First-principles data

Compound; Space group; Case; Functional; Remark; Result
hydroxylated (-111) surface of monoclinic HfO2 (2.3 terminal OH/nm², 2.3 bridging OH/nm², 2.3 H2O/nm²); -; "surface Hf atom (bonded to 7 O, and to F of the adsorbate; 2.4 Å below the adsorbate-free surface's top heavy atom) beside intact adsorbed MoF6, adsorbed at a surface density of 0.76 × 10¹⁴ per cm²"; HSE06 ΔSCF on r2SCAN+rVV10 geometries; "its lab check passed, but had no case like this; a bond of the surface opens; less sure for a transition metal in a compound"; Hf 4f7/2 CLS relative to the substrate component 0.56 eV
zinc-blende GaP; F-43m; Mg on Ga's site next to a vacancy of P, charge +1, spin 1/2, about C3v symmetry; r2SCAN on HSE06 geometries; this charge is never the stable one; "N↑ − N↓ summed over all Ga atoms 0.62 electrons; N↑ − N↓ summed over all Mg atoms 0.13 electrons; N↑ − N↓ summed over all P atoms 0.25 electrons"
SiO2(101) (α-cristobalite, 4.9 single silanols/nm²); -; band of the symmetric C-H stretch of CH3 bonded to N (6 modes per cell) at the reacting site after the step O-H* + Mo(NMe2)4 → O-Mo(NMe2)3* + HNMe2, slab model with a cell area of 1.6 nm²; DFT (PBEsol); "such values missed their lab check in r2SCAN+rVV10; the product may have lower forms"; ω_harm (intensity-weighted mean) 2891 cm-1
gas-phase electron-impact dissociative ionization e + MoCl4(OH) → MoCl4⁺ + OH + 2e; -; -; CCSD(T)//ωB97X-D3(BJ); "not checked against measurements; some of this molecule's thresholds have a large triples correction"; reaction threshold energy from thermochemistry at 0 K 11.36 eV
interstitial O at the coincidence interface of Si-terminated CoSi2(111) with Si-terminated 3C-SiC(111); -; one solute atom per 1.10 nm², matched at 9:13 surface cells, rotated by 13.9°, SiC strained by 1.5% and 1.5%; RPBE; "the same calculation in r2SCAN missed its lab check; an idealized interface, with no sites tried inside the SiC; includes a transfer of charge that parted faces wouldn't have"; Δ(2γ_int) per solute atom in the Rice-Wang model, solute on the SiC fracture surface (negative = embrittling) -0.96 eV
Co(CH2CHCH2)(CO)3 adsorbed on the Si-terminated CoSi2(111) surface precovered with 16.1 Si atoms/nm²; -; periodic surface cell of 1.49 square nanometres; RPBE//rev-vdW-DF2; the same calculation in rev-vdW-DF2 missed its lab check on clean surfaces; adsorption energy E_ads (negative = bound) -0.05 eV
nickel (Ni); Fm-3m; under (111)[1-10] shear, all other stress components relaxed; DFT (r2SCAN); -; "τ_true at shear strain γ = 1.4% 1.23 GPa; τ_true at shear strain γ = 3.5% 2.94 GPa; τ_true at shear strain γ = 7% 5.42 GPa; τ_true at shear strain γ = 10.5% 7.05 GPa; τ_true at shear strain γ = 12.2% 7.42 GPa; τ_true at shear strain γ = 14% 7.46 GPa"
monoclinic gallium oxide; -; substitutional Be impurity at the Ga site next to interstitial Li, ground-state configuration in each charge state; DD-r2SCAN; not checked against measurements; "lowest principal elastic dipole moment at charge 0 (positive sign: defect expands the lattice) -7.8 eV; intermediate eigenvalue of the elastic dipole tensor in charge state 0 (positive for lattice expansion) -1.3 eV; largest principal value of the elastic dipole tensor in charge state 0 (positive for lattice expansion) 9.4 eV"
amorphous In-Ga-Zn-O (In:Ga:Zn = 1:4:1); -; "Ga atom (bonded to 4 O; 3.98 Å from the defect) at an O vacancy (charge 0; the missing O was bonded to 1 In and 2 Ga; nearest metals Ga at 1.8 Å, In at 1.8 Å, Ga at 2.6 Å, Ga at 3.3 Å and Ga at 3.3 Å)"; LAK on r2SCAN geometries; "such values missed their lab check; a learned potential made the glass"; ⁷¹Ga NMR quadrupolar coupling parameter C_Q 19.0 MHz
sinoite (disilicon dinitride oxide); -; substitutional B impurity at the Si site next to a substitutional P impurity at the Si site, charge state 0, C1 symmetry; HSE06 at r2SCAN's lattice; -; "d(P–O) at the defect 1.472 angstrom; average B–N bond length over 3 bonds to the defect B 1.486 angstrom"
SiGe (F-43m) at a substitutional V doping level of 7.3×10²⁰ cm⁻³ (Si-site dopant fraction x = 3.12%); -; ordered alloy phase, periodic dopants in the neutral charge state, undoped r2SCAN lattice vectors, spin-orbit effects omitted; DFT (r2SCAN); not checked against measurements; "rigid-band Fermi energy measured downward from the valence band edge of the dopant-free host at matched hole density 0.296 eV; rigid-band DOS at E_F of the host at the same p-type carrier concentration 4e+21 per eV per cm³"
B4 zinc oxide; -; substitutional Pt impurity at the Zn site, charge -1, spin 1/2, about Cs symmetry, nucleus: O with 3 Zn at 1.95 Å and 1 Pt at 2.29 Å, 2.29 Å from the atom with the most spin; hybrid DFT (HSE06); -; "smallest-magnitude principal value of the ¹⁷O hyperfine tensor -86.4 MHz; intermediate-magnitude principal value of the ¹⁷O hyperfine tensor -86.6 MHz; largest-magnitude principal value of the ¹⁷O hyperfine tensor -152 MHz; core spin-polarisation contribution to A_iso(¹⁷O) 17.3 MHz"
normal spinel magnesium aluminate; -; substitutional Bi impurity at the Mg site; DFT (r2SCAN); -; "unpaired electron count at charge +3 0.0; unpaired electron count at charge +2 1; unpaired electron count at charge +1 0.0; unpaired electron count at charge 0 1; unpaired electron count at charge -1 0.0; μ_Bi in the PAW sphere at defect charge state q = +2 0.09 Bohr magnetons"
elementary step Cu(P(CH3)3)* → Cu* + P(CH3)3* on θ-CuAl2(101) with Al/Cu termination; -; -; harmonic transition-state theory on RPBE//rev-vdW-DF2; -; "decadic logarithm of the forward rate coefficient in s⁻¹ at 200 °C 4.3; decadic logarithm of the forward rate coefficient in s⁻¹ at 300 °C 5.7; decadic logarithm of the forward rate coefficient in s⁻¹ at 400 °C 6.7; log10(k_rev/s⁻¹) at 300 °C, per site at unit coverages 8.3"
K atom occupying an Ru site in amorphous Ru50Zr50; -; arithmetic mean over sites; PBEsol on r2SCAN geometries; "not checked against measurements; a learned potential made the glass; some hops differ from the host atom's; sites were chosen for an easy hop of the host's atom"; attractive interaction energy with a neighbouring Ru vacancy (negative if repulsive) 0.99 eV
p(2×2)-O on Ru(0001) at a quarter monolayer in hcp hollows; -; "band of the C-C stretch of CH bonded to two C and Pt (mixed with the bend of CH bonded to two C and Pt; the 2nd highest in wavenumber of 4 such; one mode per cell) at the reacting site after the step Pt(MeCp)Me3 → C9H15Pt* + H* (Pt(MeCp)Me3 dissociates at a C-H bond of the ring's methyl), slab model with a cell area of 1.0 nm²"; rev-vdW-DF2; the product may have lower forms; average interatomic distance in the bonds that stretch 1.428 angstrom